First-principles data

At the DFT (PBEsol) level, the W-Pt-Ni compound WPt2Ni2 (C2/m, no. 12) shows a N(E) within ~0.2 eV of E_F of 0.771 states/eV per atom.